Ti<sub>2</sub>SiGe<sub>3</sub> (space group #156), in the Sn<sub>2</sub>SiGe<sub>3</sub> lattice by r2SCAN => mean distance to the nearest neighbour 2.562 Å, mean distance from the Ti site to its 4 nearest neighbours 2.586 Å
hafnium triselenide (HfSe<sub>3</sub>) (space group #11) by LDA => volume 22.2 Å³ per atom